{"compound": "Sr2TiMoO6", "space_group": "I4/m", "method": "HSE06", "computed bandgap [eV]": 0.00}
{"compound": "orthorhombic Fe2 Ir1 Ni2 Pd3", "space_group": "Pmmm", "method": "optB88-vdW", "near-Fermi-level density of states (DOS, window half-width ≈ 0.2 eV) [states/eV per atom]": 0.933, "degree of spin polarisation around E_F [%]": -30.10, "max. atomic spin moment m_s [μ_B]": 3.053}
{"compound": "tetragonal Ca1 Cu2 Ge2", "space_group": "I4/mmm", "method": "LDA", "near-Fermi-level density of states (DOS, window half-width ≈ 0.2 eV) [states/eV per atom]": 0.296}
{"compound": "tetragonal Co1 Cu1", "space_group": "P4/mmm", "method": "PBEsol", "near-Fermi-level density of states (DOS, window half-width ≈ 0.4 eV) [states/eV per atom]": 1.049, "degree of spin polarisation around E_F [%]": -66.10, "max. atomic spin moment m_s [μ_B]": 1.645}
{"compound": "GeHfO3", "space_group": "Pm-3m", "method": "WC", "volume per atom [Å^3/atom]": 13.5}
{"compound": "monoclinic C5 Ge1 Si6", "space_group": "Cm", "system": "+0.8% strain applied along the [001] axis", "method": "PBEsol", "a-axis lattice constant [Å]": 14.14, "unit-cell edge length b [Å]": 3.118, "c [Å]": 6.542, "density ρ [g cm⁻³]": 3.564, "mean distance to the closest neighbouring atom [Å]": 1.927, "distance from carbon to the closest atom in its first coordination shell [Å]": 1.883}
{"compound": "AuNi", "space_group": "P4/nmm", "method": "MACE-MPA-0 (machine-learned potential)", "volume per atom [Å^3/atom]": 14.6}
{"compound": "trigonal Cd1 S1 Se1 Zn1", "space_group": "P3m1", "system": "at the lattice parameters of HgZnSSe", "method": "PBEsol", "minimum optical phonon frequency ω_min at the Γ point (imaginary modes negative) [cm⁻¹]": 47.35}